Calculated properties

## Pa3NbS4 (Pm-3m, #221)
r²SCAN results
theoretical density: 9.60 g/cm³
decomposition energy (negative if stable): 111 meV per atom
cohesive energy (E_coh): 6.18 eV atom⁻¹
density of states at the Fermi energy: 1.03 per eV per atom

## Ba2MgCd3Bi4 (P-4m2)
GGA-PBE results
theoretical density: 7.35 g/cm³
decomposition energy (negative if stable): 15 meV per atom
cohesive energy (E_coh): 2.24 eV atom⁻¹
density of states at the Fermi energy: 0.114 per eV per atom